HfScZr6 [P-6m2, no. 187], W(Zr) defect (site 1 of 2), 1 in every 18 substituted; MS-PBEl; density of states within about 0.4 eV of the Fermi level: 0.987 states/eV per atom
Bi2Sr6Zn [P-62m, no. 189], (10-10) facet, 7.6 Å thick layer; HSE06 hybrid DFT (remark: doubtful: it includes the strain energy of another functional's geometry); surface energy: 0.39 J/m²